Calculated properties

Task: estimate the r²SCAN result for Cl bound to the C vacancy in cubic HfC (#225) (Cl adjacent to 6 Hf) (remark: rough, from a coarse k-mesh).
Answer: defect relaxation volume 9.9 Å³

Task: estimate the r2SCAN+rVV10 result for BCl3 adsorbed on the clean Au(111) surface (undissociated, 0.86 molecules/nm²) (remark: the real surface's reconstruction is left out).
Answer: Bader charge on the adsorbate (net, positive for electron loss) 0.00 e and work function change upon adsorption -0.26 eV

Q: What does RPBE//rev-vdW-DF2 give for CH4 adsorbed on Ta-precovered (17.9 nm⁻²) Al-terminated Al3Ta(110) (slab area 1.4 × 10⁻¹⁴ cm² per cell) (remark: the same calculation in rev-vdW-DF2 missed its lab check on clean surfaces; it binds differently on the clean surface)?
A: The shift in adsorption energy vs. the clean surface (positive if weaker) is -0.01 eV.

Q: What does HSE give for an O vacancy with added 2 H near the interface of SiO2 on the polar faces of 4H-SiC (3.1 Å into a-SiO2 from interface 1 (a-SiO2 on Si-face (0001) 4H-SiC)) (remark: one site in one model; its depth differs with its charge)?
A: The total spin moment in charge state 0 is 0.00 μ_B.